Simulation summary

Task: estimate the DFT (PBEsol) result for the (010) face of platinum nickel germanide (PtNiGe2) (space group Pmc21) (11.9-Å-thick slab).
Answer: mean distance to the nearest neighbour 2.391 Å, distance between the film's outermost nuclei 10.47 Å and shortest distance between two atoms 2.358 Å

Task: estimate the PBE+D3(BJ) result for a free-standing 2D crystal of ZrSeTe (space group P3m1) (3L).
Answer: mean distance to the nearest neighbour 2.747 Å, height between the outermost atoms 16.12 Å and mean spacing of the layers 6.348 Å

Q: What does DFT (PBEsol) give for the (001) face of Pb (metallic lead) (space group Fm-3m) (14.8-Å-thick slab)?
A: The mean distance to the nearest neighbour is 3.385 Å, the distance between the film's outermost nuclei is 12.03 Å and the shortest distance between two atoms is 3.356 Å.

Task: estimate the DFT (PBEsol) result for MnP-type chromium monophosphide (001) (11.8-Å-thick slab) (remark: doubtful).
Answer: mean distance to the nearest neighbour 2.278 Å, distance between the film's outermost nuclei 10.88 Å and shortest distance between two atoms 2.256 Å

Q: What does DFT (PBEsol) give for the (100) surface of CaGaN (space group P4/nmm) (7.1 Å film)?
A: The mean distance to the nearest neighbour is 1.991 Å, the distance between the film's outermost nuclei is 5.209 Å and the shortest distance between two atoms is 1.795 Å.

Task: estimate the DFT (PBE) result for the (11-20) surface of Al2AsSb (space group R3m) (6.3 Å film).
Answer: mean distance to the nearest neighbour 2.525 Å, distance between the film's outermost nuclei 4.956 Å and shortest distance between two atoms 2.449 Å

Task: estimate the DFT (PBE) result for WC-type niobium mononitride (11-20) (4.4-Å-thick slab).
Answer: mean distance to the nearest neighbour 2.111 Å, distance between the film's outermost nuclei 2.776 Å and shortest distance between two atoms 2.065 Å

Task: estimate the DFT (PBEsol) result for the (010) surface of InGaN2 (space group Cm) (15.1 Å film).
Answer: mean distance to the nearest neighbour 1.972 Å, distance between the film's outermost nuclei 13.64 Å and shortest distance between two atoms 1.841 Å

Q: What does DFT (PBEsol) give for the (110) surface of Fe2CoAl (space group P4/mmm) (5.8 Å film)?
A: The mean distance to the nearest neighbour is 2.393 Å, the distance between the film's outermost nuclei is 4.161 Å and the shortest distance between two atoms is 2.347 Å.

Task: estimate the DFT (PBE) result for the (001) face of Na3AsS4 (sodium tetrathioarsenate) (space group P-421c) (18.0-Å-thick slab).
Answer: mean distance to the nearest neighbour 2.458 Å, distance between the film's outermost nuclei 17.11 Å and shortest distance between two atoms 2.192 Å

Task: estimate the DFT (PBE) result for intermetallic CoZn (10-10) (space group P63/mmc) (4.5-Å-thick slab).
Answer: mean distance to the nearest neighbour 2.407 Å, distance between the film's outermost nuclei 2.772 Å and shortest distance between two atoms 2.317 Å

Q: What does DFT (PBE) give for B2 ruthenium monoaluminide (110) (space group Pm-3m) (10.6-Å-thick slab)?
A: The mean distance to the nearest neighbour is 2.588 Å, the distance between the film's outermost nuclei is 8.460 Å and the shortest distance between two atoms is 2.581 Å.

Task: estimate the r2SCAN meta-GGA result for intermetallic RuCuAl4 (100) (space group I422) (5.9-Å-thick slab).
Answer: mean distance to the nearest neighbour 2.491 Å, distance between the film's outermost nuclei 4.671 Å and shortest distance between two atoms 2.467 Å

Task: estimate the DFT (PBEsol) result for the (010) surface of RuWO5 (space group Amm2) (9.8 Å film).
Answer: mean distance to the nearest neighbour 1.866 Å, distance between the film's outermost nuclei 8.745 Å and shortest distance between two atoms 1.791 Å

Q: What does DFT (PBEsol) give for intermetallic Cu5Zn2 (001) (space group C2/m) (17.5-Å-thick slab)?
A: The mean distance to the nearest neighbour is 2.498 Å, the distance between the film's outermost nuclei is 16.44 Å and the shortest distance between two atoms is 2.439 Å.

Task: estimate the DFT (PBEsol) result for the (0001) surface of Li3Ga2 (space group R-3m) (9.2 Å film).
Answer: mean distance to the nearest neighbour 2.585 Å, distance between the film's outermost nuclei 7.806 Å and shortest distance between two atoms 2.480 Å

Task: estimate the DFT (PBE) result for the (110) surface of InSn (space group P4/mmm) (4.7 Å film).
Answer: mean distance to the nearest neighbour 3.295 Å, distance between the film's outermost nuclei 2.875 Å and shortest distance between two atoms 3.014 Å

Task: estimate the DFT (PBEsol) result for the (11-20) surface of ScTaC2 (space group R-3m) (9.5 Å film).
Answer: mean distance to the nearest neighbour 2.131 Å, distance between the film's outermost nuclei 7.888 Å and shortest distance between two atoms 2.038 Å

Q: What does r2SCAN meta-GGA give for the (001) surface of RuO2 (space group P42/mnm) (4.6 Å film)?
A: The mean distance to the nearest neighbour is 1.870 Å, the distance between the film's outermost nuclei is 2.961 Å and the shortest distance between two atoms is 1.849 Å.

Task: estimate the DFT (PBEsol) result for the (10-10) surface of Sc2InAl3N6 (space group P31m) (9.8 Å film).
Answer: mean distance to the nearest neighbour 1.913 Å, distance between the film's outermost nuclei 8.530 Å and shortest distance between two atoms 1.814 Å

Q: What does DFT (PBEsol) give for M'-type yttrium orthotantalate (010) (10.8-Å-thick slab)?
A: The mean distance to the nearest neighbour is 1.959 Å, the distance between the film's outermost nuclei is 9.991 Å and the shortest distance between two atoms is 1.845 Å.

Q: What does DFT (PBEsol) give for V2CSi (11-20) (space group R-3m) (8.6-Å-thick slab)?
A: The mean distance to the nearest neighbour is 2.109 Å, the distance between the film's outermost nuclei is 7.346 Å and the shortest distance between two atoms is 1.940 Å.

Q: What does DFT (PBE) give for ordered W0.25Mo0.75 (0001) (space group R-3m) (3.7-Å-thick slab)?
A: The mean distance to the nearest neighbour is 2.466 Å, the distance between the film's outermost nuclei is 2.404 Å and the shortest distance between two atoms is 2.304 Å.

Task: estimate the DFT (PBE) result for ordered Ta0.5Nb0.5C (11-20) (space group P-6m2) (6.2-Å-thick slab).
Answer: mean distance to the nearest neighbour 2.104 Å, distance between the film's outermost nuclei 4.513 Å and shortest distance between two atoms 2.032 Å